When monoclinic (P21/c) Hf0.5Zr0.5O2 with Al on 6.25% of the cation sites, Y on 6.25% of the cation sites and compensating vacancies on 3.12% of the O sites (stress-free, one quasi-random Hf14Zr14Al2Y2O62 cell) is calculated with r2SCAN+rVV10, the direction-averaged clamped-strain static permittivity is 18.0, the smallest eigenvalue of the static ε_r tensor at zero strain change is 15.5, the intermediate principal component of the static permittivity tensor (clamped) is 18.7 and the highest principal static k value at fixed strain is 19.6.
We ran HSE on monoclinic (P21/c) ZrO2 with Sc on 18.8% of the cation sites and compensating vacancies on 4.69% of the O sites (stress-free, one quasi-random Zr26Sc6O61 cell) and found that its direction-averaged clamped-strain static permittivity is 18.1, its smallest eigenvalue of the static ε_r tensor at zero strain change is 15.8, its intermediate principal component of the static permittivity tensor (clamped) is 18.5 and its highest principal static k value at fixed strain is 20.0.
When the 4-formula-unit SrTiO3 perovskite supercell with 1 Zr substituted for Ti ((001) film at +1% biaxial strain, space group P1, pseudocubic axes a ≤ b, single domain at 0 K and fixed strain) is calculated with GGA-PBEsol (remark: the same calculation in r2SCAN+rVV10 missed its lab check; for one orientation of the dopants; the cell is polar, so this may be a frozen ferroelectric's response; omits the quantum motion that keeps real SrTiO3 non-polar), the orientationally averaged static dielectric constant is 60.9, the static dielectric constant perpendicular to the film is 51.8, the static ε_r (E ∥ a) is 64.1, the static dielectric constant along b is 66.8 and the c-axis static dielectric constant is 51.8.
We ran DFT-LDA on Y-doped monoclinic HfO2 (P21/c) with Y on 6.25% of cation sites and charge-compensating vacancies on 1.56% of O sites (clamped to the polar phase's (001) plane at +2% biaxial strain, in its own lowest orientation, one quasi-random Hf30Y2O63 cell) (remark: not checked against measurements) and found that its direction-averaged clamped-strain static permittivity is 17.2, its ε_zz(0) at fixed strain, z along the film normal, long and twofold axes perpendicular to z is 19.5, its orientationally averaged ε_∞ is 4.89, its smallest eigenvalue of the static ε_r tensor at zero strain change is 14.5, its intermediate principal component of the static permittivity tensor (clamped) is 17.4 and its highest principal static k value at fixed strain is 19.5.